Computed values

r2SCAN run on amorphous InGaZnO4, Zn atom (bonded to 5 O; to 4 O without the defect; 3.78 Å from the defect) at interstitial H (charge -1; as a hydroxyl; nearest metals Zn at 2.3 Å, Ga at 2.4 Å, Zn at 2.6 Å, Ga at 2.7 Å and Zn at 2.7 Å) (remark: such values missed their lab check; a learned potential made the glass; the structure isn't a minimum in HSE06; it may ionize in a larger cell; metals trap two of the electrons, and in HSE06 such forms are almost never as stable as charge +1; includes a lasting rearrangement of the glass) finished: quadrupole coupling C_Q of ⁶⁷Zn = -20.7 MHz, field-gradient asymmetry η = 0.82